DFT results

Nb$_2$PtAl$_3$ (P6$_3$/mmc), lattice parameters set to Nb$_2$NiAl$_3$ values by DFT (r2SCAN) => mean distance to the nearest neighbour 2.573 Å, mean distance from the Pt site to its 6 nearest neighbours 2.475 Å
CuAlCOCl$_4$ (P$\bar{1}$) by HSE06+D3(BJ) => calculated band gap 5.50 eV
KAlSiO$_4$ (I$\bar{4}$), under biaxial strain of +3.6% in the (110) plane by r²SCAN+D4 => energy relative to the unstrained cell 13.20 meV/atom, mean in-plane stress, positive in tension 3.753 GPa
Hf$_2$Cr$_3$Pt (R$\bar{3}$m) by RPA@r²SCAN => formation energy -0.35 eV/atom
Zn5Cu4 (I4/mmm), at 12 GPa by DFT (r2SCAN) => change in volume -7.475 %
Mn$_3$Ga (Fm$\bar{3}$m) by r²SCAN+rVV10 (remark: not the ground state) => magnetic moment 2.69 μB/atom [experiment: Mn3Ga (cubic D0_3, Fm-3m): saturation moment per atom 0.133 μB (film, 300 K, on V-buffered MgO, possible atomic disorder)]
Ti2SiGe (P2/m) by DFT (PBEsol) => density of states within about 0.2 eV of the Fermi level 0.586 states/eV per atom, mean Fermi velocity 3.569 10⁵ m/s
Ti2AlCu (P4/mmm) by MS2 => density of states within about 0.2 eV of the Fermi level 1.163 states/eV per atom, mean Fermi velocity 2.980 10⁵ m/s
SnB$_2$TiO$_6$ (R$\bar{3}$), under biaxial strain of +1.6% in the (11$\bar{2}$0) plane by HISS => calculated smallest direct gap 3.845 eV
TaRu$_3$Ge$_2$ (P4/mmm) by hybrid DFT (HSE06) => calculated band gap 0.00 eV
BaTiMnP$_2$O (Pmmm) by hybrid DFT (HSE06) (remark: doubtful; without LO-TO splitting) => highest zone-center phonon 555 cm-1
MgPb2SnSe4 (C2/m), at 3 GPa by DFT (PBEsol) => volume 24.7 Å³/atom
SrGa$_2$P$_2$ (R$\bar{3}$m) by hybrid DFT (HSE06) => volume 22.5 Å³/atom
AuCoO$_2$ (R$\bar{3}$m) by r²SCAN+rVV10 => volume 10.8 Å³/atom
SnIn$_4$Te$_7$ (P$\bar{3}$m1) by rVV10 => bulk modulus 36 GPa
Na$_3$Sr$_3$P$_2$Sb (P$\bar{6}$2m) by DFT (r2SCAN) => calculated smallest direct gap 1.377 eV